At the EAM (force field) level, AlCu (space group Pm-3m, no. 221) (remark: doubtful: the cell is unstable against strain in DFT) shows a C11 of 53.44 GPa, a C12 of 78.81 GPa and a C44 of 46.54 GPa. According to DFT-PBEsol, HfTi5N6 (space group P-31m, no. 162) has a density of states N(E) averaged over approximately E_F ± 0.4 eV of 0.465 states/eV per atom.